Simulation summary

With DFT-r2SCAN, we obtain for hexagonal Rh3 Y7 (P63mc, hexagonal) (remark: another defect is cheaper) a lowest antisite pair formation energy of 2.54 eV. With DFT-r2SCAN, we obtain for W5Si3 (I4/mcm) a lowest antisite pair formation energy of 2.07 eV.